crystal, symmetry, functional, bulk modulus [GPa]
Fr2KIBr2, C2/m, PBEsol, 11
Ge1 Se3 Zn1, "R-3, rhombohedral", MACE-MPA-0 (machine-learned potential), 27
Ca2 Mg1 N1 Sb1, "P4/mmm, tetragonal", LDA, 74
Ga3 In2 S2, "R-3m, rhombohedral", PET-OMAD-S (machine-learned potential), 57
ordered Ga0.5Al0.5Se, "Pnma, orthorhombic", PBEsol, 36
Au1 S1 Te1 Y1, "R-3m, rhombohedral", PBEsol, 71
La4Ga4O4Se3S5, Pm, PBEsol, 81
Nb5TaSn2, P-4m2, PBEsol, 179